formula; space group; theory; formation enthalpy [eV per atom]
PtRhSrGe2; I-4m2; r2SCAN; -0.80
Cu2Pt6Fe; P4_2/mnm; r2SCAN; -0.22
IrRhMg2; Fm-3m; r2SCAN; -0.38
PtNi2Fe; I-4m2; r2SCAN; -0.21
Ga3Co4Mn; R-3m; r2SCAN; -0.21
Sn2Se3S; Pm; r2SCAN+rVV10; -0.46
PuSrRb2O4; P2/m; r2SCAN+U; -2.67
AuCoZr3; C2/m; r2SCAN; -0.27